Computed values

HSE06 with spin–orbit coupling gives In0.375Al0.625As0.25P0.75/GaAs on GaAs(001) a ΔEc (GaAs relative to In₀.₃₇₅Al₀.₆₂₅As₀.₂₅P₀.₇₅) of -0.132 eV, a ΔEv (In₀.₃₇₅Al₀.₆₂₅As₀.₂₅P₀.₇₅ relative to GaAs) of -0.643 eV, a computed energy gap of In₀.₃₇₅Al₀.₆₂₅As₀.₂₅P₀.₇₅ of 2.080 eV and a computed energy gap of GaAs of 1.304 eV.

HSE06 with spin–orbit coupling gives In0.3125Ga0.6875As0.4375Sb0.5625/GaAs0.1875Sb0.8125 on InAs(001) a ΔEc (GaAs₀.₁₈₇₅Sb₀.₈₁₂₅ relative to In₀.₃₁₂₅Ga₀.₆₈₇₅As₀.₄₃₇₅Sb₀.₅₆₂₅) of 0.223 eV, a ΔEv (In₀.₃₁₂₅Ga₀.₆₈₇₅As₀.₄₃₇₅Sb₀.₅₆₂₅ relative to GaAs₀.₁₈₇₅Sb₀.₈₁₂₅) of -0.103 eV, a computed energy gap of In₀.₃₁₂₅Ga₀.₆₈₇₅As₀.₄₃₇₅Sb₀.₅₆₂₅ of 0.302 eV and a computed energy gap of GaAs₀.₁₈₇₅Sb₀.₈₁₂₅ of 0.422 eV.

HSE06 with spin–orbit coupling predicts that the Ge0.25Si0.75/Ge0.125Si0.875 heterojunction, coherently strained to (001)-oriented Ge0.25Si0.75 has a ΔEc (Ge0.125Si0.875 relative to Ge0.25Si0.75) of -0.103 eV, a ΔEv (Ge0.25Si0.75 relative to Ge0.125Si0.875) of 0.080 eV, a computed energy gap of Ge0.25Si0.75 of 1.020 eV and a computed energy gap of Ge0.125Si0.875 of 0.997 eV.

a dielectric-dependent hybrid with spin–orbit coupling gives the LaScO₃/BiScO₃ heterojunction, coherently strained to (001)-oriented LaScO₃ (remark: this method failed a lab check: barrier for electrons) a ΔEc (BiScO₃ relative to LaScO₃) of -1.826 eV.

HSE06 with spin–orbit coupling predicts that the In₀.₂₅Al₀.₇₅As₀.₈₇₅P₀.₁₂₅/GaAs heterojunction, coherently strained to (110)-oriented GaAs has a ΔEc (GaAs relative to In₀.₂₅Al₀.₇₅As₀.₈₇₅P₀.₁₂₅) of -0.092 eV, a ΔEv (In₀.₂₅Al₀.₇₅As₀.₈₇₅P₀.₁₂₅ relative to GaAs) of -0.336 eV, a computed energy gap of In₀.₂₅Al₀.₇₅As₀.₈₇₅P₀.₁₂₅ of 1.731 eV and a computed energy gap of GaAs of 1.304 eV.

HSE06 with spin–orbit coupling gives Cd0.5625Mg0.4375S0.5Se0.5/InP on InP(110) (remark: this method failed a lab check: barrier for electrons) a ΔEc (InP relative to Cd₀.₅₆₂₅Mg₀.₄₃₇₅S₀.₅Se₀.₅) of -0.122 eV.

a dielectric-dependent hybrid with spin–orbit coupling gives the β-Ga₁.₇₅In₀.₂₅O₃/β-Ga₂O₃ heterojunction, coherently strained to (2̄01)-oriented β-Al₀.₅In₀.₂₅Ga₁.₂₅O₃ a ΔEc (β-Ga2O3 relative to β-Ga1.75In0.25O3) of 0.030 eV, a computed energy gap of β-Ga1.75In0.25O3 of 4.841 eV and a computed energy gap of β-Ga₂O₃ of 4.977 eV.

Experiment gives the interface of ZnTe with CdSe a conduction band offset of 1.35 eV (ZnTe's edge is the higher, film) and a valence band offset of 0.7 eV (ZnTe's edge is the higher, derived from conduction offset and gaps). HSE06 with spin–orbit coupling predicts that the ZnTe/CdSe heterojunction, coherently strained to (001)-oriented GaSb has a ΔEc (CdSe relative to ZnTe) of -1.348 eV, a ΔEv (ZnTe relative to CdSe) of 0.777 eV, a computed energy gap of ZnTe of 1.959 eV and a computed energy gap of CdSe of 1.388 eV.

HSE06 with spin–orbit coupling gives the Zn₀.₆₈₇₅Cd₀.₃₁₂₅S₀.₄₃₇₅Se₀.₅₆₂₅/Mg₀.₈₁₂₅Cd₀.₁₈₇₅S heterojunction, coherently strained to (001)-oriented GaAs a ΔEc (Mg0.8125Cd0.1875S relative to Zn0.6875Cd0.3125S0.4375Se0.5625) of 0.487 eV, a ΔEv (Zn0.6875Cd0.3125S0.4375Se0.5625 relative to Mg0.8125Cd0.1875S) of 1.184 eV, a computed energy gap of Zn₀.₆₈₇₅Cd₀.₃₁₂₅S₀.₄₃₇₅Se₀.₅₆₂₅ of 2.218 eV and a computed energy gap of Mg0.8125Cd0.1875S of 3.889 eV.

HSE06 with spin–orbit coupling gives the Zn₀.₁₂₅Mg₀.₈₇₅S₀.₆₈₇₅Te₀.₃₁₂₅/ZnTe₀.₆₈₇₅S₀.₃₁₂₅ heterojunction, coherently strained to (001)-oriented ZnS₀.₂₅Te₀.₇₅ a ΔEc (ZnTe0.6875S0.3125 relative to Zn0.125Mg0.875S0.6875Te0.3125) of -0.267 eV, a ΔEv (Zn0.125Mg0.875S0.6875Te0.3125 relative to ZnTe0.6875S0.3125) of -0.754 eV, a computed energy gap of Zn₀.₁₂₅Mg₀.₈₇₅S₀.₆₈₇₅Te₀.₃₁₂₅ of 2.758 eV and a computed energy gap of ZnTe0.6875S0.3125 of 1.738 eV.

HSE06 with spin–orbit coupling gives Zn0.375Cd0.625S/Si0.0625Ge0.9375 on Ge(110) (remark: this method failed a lab check: barrier for electrons) a ΔEc (Si₀.₀₆₂₅Ge₀.₉₃₇₅ relative to Zn₀.₃₇₅Cd₀.₆₂₅S) of 0.254 eV.

HSE06 with spin–orbit coupling gives the AlAs/GaP₀.₃₁₂₅As₀.₆₈₇₅ heterojunction, coherently strained to (001)-oriented AlAs a ΔEc (GaP0.3125As0.6875 relative to AlAs) of 0.044 eV, a ΔEv (AlAs relative to GaP0.3125As0.6875) of -0.525 eV, a computed energy gap of AlAs of 1.992 eV and a computed energy gap of GaP0.3125As0.6875 of 1.512 eV.

a dielectric-dependent hybrid with spin–orbit coupling predicts that the β-Al₁.₂₅In₀.₅Ga₀.₂₅O₃/β-Ga₁.₇₅Al₀.₂₅O₃ heterojunction, coherently strained to (010)-oriented β-Al₁.₂₅In₀.₅Ga₀.₂₅O₃ has a ΔEc (β-Ga1.75Al0.25O3 relative to β-Al1.25In0.5Ga0.25O3) of -0.205 eV, a computed energy gap of β-Al₁.₂₅In₀.₅Ga₀.₂₅O₃ of 5.591 eV and a computed energy gap of β-Ga1.75Al0.25O3 of 5.199 eV.

HSE06 with spin–orbit coupling predicts that the Al₀.₃₇₅Ga₀.₆₂₅P₀.₅Sb₀.₅/In₀.₀₆₂₅Al₀.₇₅Ga₀.₁₈₇₅As₀.₅P₀.₅ heterojunction, coherently strained to (110)-oriented GaAs has a ΔEc (In₀.₀₆₂₅Al₀.₇₅Ga₀.₁₈₇₅As₀.₅P₀.₅ relative to Al₀.₃₇₅Ga₀.₆₂₅P₀.₅Sb₀.₅) of 0.079 eV, a ΔEv (Al₀.₃₇₅Ga₀.₆₂₅P₀.₅Sb₀.₅ relative to In₀.₀₆₂₅Al₀.₇₅Ga₀.₁₈₇₅As₀.₅P₀.₅) of 0.847 eV, a computed energy gap of Al₀.₃₇₅Ga₀.₆₂₅P₀.₅Sb₀.₅ of 1.083 eV and a computed energy gap of In₀.₀₆₂₅Al₀.₇₅Ga₀.₁₈₇₅As₀.₅P₀.₅ of 2.008 eV.

a dielectric-dependent hybrid with spin–orbit coupling predicts that the SrHf0.25Zr0.75O3/KTaO3 heterojunction, coherently strained to (001)-oriented SrHf0.25Zr0.75O3 (remark: this method failed a lab check: barrier for electrons) has a ΔEc (KTaO3 relative to SrHf0.25Zr0.75O3) of -1.933 eV.

a dielectric-dependent hybrid with spin–orbit coupling gives BiInO3/LaScO3 on BiInO3(001) (remark: this method failed a lab check: barrier for electrons) a ΔEc (LaScO₃ relative to BiInO₃) of 1.799 eV.